Computed values

According to HSE06 ΔSCF on r²SCAN+rVV10 geometries, an Al atom (in C2H6Al; bonded to 2 C, and to 2 N of the surface) of reacted AlMe3 (split into C2H6Al (on Al and N) and CH3 (on Al)) on clean AlN(10-10) (surface coverage 1.08 nm⁻²) (remark: not checked against measurements; other products may be lower) has a core-level Al 2p3/2 binding-energy shift (relative to Al bonded to 3 C in gaseous AlMe3) of -0.81 eV.
At the r²SCAN ΔSCF on r²SCAN+rVV10 geometries level, a surface Al atom (bonded to 3 O, and to C of the adsorbate; 0.6 Å above the adsorbate-free surface's top heavy atom; one of 2 alike) beside reacted AlEt3 (split into C2H5Al (on O) and 2 × C2H5 (on Al)) on bare (0001) surface of α-Al2O3 (surface coverage 0.73 nm⁻²) (remark: its lab check passed, but had no case like this; other products may be lower) shows a core-level Al 2p3/2 binding-energy shift (relative to the substrate's own line) of -1.24 eV, an initial-state part of the Al 2p3/2 shift (relative to the substrate's own line) of -1.46 eV and a final-state (screening) part of the Al 2p3/2 shift (relative to the substrate's own line) of 0.22 eV.
At the r²SCAN ΔSCF on r²SCAN+rVV10 geometries level, a surface Al atom (bonded to 6 Ru and 3 Al, and to S of the adsorbate; 0.2 Å below the adsorbate-free surface's top heavy atom) beside intact adsorbed thiophene on clean RuAl(110) (surface coverage 1.00 nm⁻²) (remark: its lab check passed, but had no case like this; at best metastable, as a reacted form is lower) shows a core-level Al 2p3/2 binding-energy shift (relative to the substrate's own line) of 0.66 eV, an initial-state part of the Al 2p3/2 shift (relative to the substrate's own line) of 0.76 eV and a final-state (screening) part of the Al 2p3/2 shift (relative to the substrate's own line) of -0.10 eV.
According to HSE06 ΔSCF on r²SCAN+rVV10 geometries, an Al atom (in C4H10AlO; bonded to O and C, and to Cl of the surface) of reacted AlMe2(OiPr) (split into C4H10AlClO (with Cl from the slab, with no bond to the surface) and CH3 (on Si)) on Si(100)-(2×1) with the dangling bond of every dimer atom saturated by one Cl (surface coverage 0.85 nm⁻²) (remark: not checked against measurements; other products may be lower) has a core-level Al 2p3/2 binding-energy shift (relative to Al bonded to O and 2 C in gaseous AlMe2(OiPr)) of 0.17 eV.
According to RPBE ΔSCF on r²SCAN+rVV10 geometries, an Al atom (bonded to C and 2 Cl, and to Ni of the surface) of intact adsorbed AlMeCl2 on bare NiAl(110) (coverage 1.08 per nm²) (remark: its lab check passed, but had no case like this) has a core-level Al 2p3/2 binding-energy shift (relative to the substrate's own line) of 0.83 eV.
According to r²SCAN ΔSCF on r²SCAN+rVV10 geometries, an Al atom (in C2H5Al; bonded to 2 C, and to 2 O of the surface) of the adsorbed product of the step O-AlMe2* + H → O-AlMe(CH2)* + H2 (earlier: AlMe3 monomer binds at O-H and loses Me as CH4) on α-cristobalite SiO2 (101) with silanol number αOH = 4.9 nm⁻² (single silanols) (surface coverage 0.61 nm⁻²) (remark: not checked against measurements; the product may have lower forms) has a core-level Al 2p3/2 binding-energy shift (relative to Al bonded to 3 C in gaseous AlMe3) of -0.09 eV, an initial-state part of the Al 2p3/2 shift (relative to Al bonded to 3 C in gaseous AlMe3) of 0.59 eV and a final-state (screening) part of the Al 2p3/2 shift (relative to Al bonded to 3 C in gaseous AlMe3) of -0.68 eV.
At the PBEsol ΔSCF on r²SCAN+rVV10 geometries level, an Al atom (bonded to 3 C, and to O of the surface) of intact adsorbed AlEt3 on p(2×1)-O/Mo(110) (0.5 ML, threefold hollow) (surface coverage 0.89 nm⁻²) (remark: not checked against measurements; at best metastable, as a reacted form is lower) shows a core-level Al 2p3/2 binding-energy shift (relative to Al bonded to 3 C in gaseous AlEt3, after adding the adsorbate-free surface's work function) of -1.26 eV.
At the r²SCAN ΔSCF on r²SCAN+rVV10 geometries level, an Al atom (bonded to 3 C, and to 3 Cu of the surface) of intact adsorbed AlMe3 on bare Cu(111) (coverage 1.14 per nm²) (remark: not checked against measurements) shows a core-level Al 2p3/2 binding-energy shift (relative to Al bonded to 3 C in gaseous AlMe3, after adding the adsorbate-free surface's work function) of -2.21 eV, an initial-state part of the Al 2p3/2 shift (relative to Al bonded to 3 C in gaseous AlMe3, after adding the adsorbate-free surface's work function) of 0.72 eV and a final-state (screening) part of the Al 2p3/2 shift (relative to Al bonded to 3 C in gaseous AlMe3, after adding the adsorbate-free surface's work function) of -2.93 eV.